compound & case & functional & result \\
\hline
m-HfO$_2$ (P21/c) & epitaxially strained to the (101) plane of the polar phase at +2% biaxial strain, in its own lowest-energy orientation & r2SCAN+rVV10 & effective coordination number of Hf 6.7; mean bond length of Hf 2.108 Å; effective coordination number of O 3.4; mean bond length of O 2.105 Å \\
antipolar orthorhombic (Pbca) Hf0.5Zr0.5O2 & clamped to the polar phase's (001) plane at -3% biaxial strain, in its own lowest orientation, one quasi-random Hf16Zr16O64 cell & r2SCAN+rVV10 & effective coordination number of Hf 6.8; mean bond length of Hf 2.130 Å; effective coordination number of Zr 6.8; mean bond length of Zr 2.141 Å; effective coordination number of O 3.4; mean bond length of O 2.133 Å \\